Formula  Theory  Remark  Nearest Rh neighbor distance at the minimum-energy binding site [angstrom]  Vertical distance above the outermost atom of the clean surface, at the minimum-energy site [angstrom]  Bader charge in the most favourable adsorption site [e]  Absolute Hirshfeld spin moment of the adatom at its most stable site [μB]
individual Rh ad-atom on Rh(111) whose topmost layer has one in four atoms replaced by Pb  DFT-PBEsol  the added element's arrangement is assumed  2.51  1.23  -0.14  0.00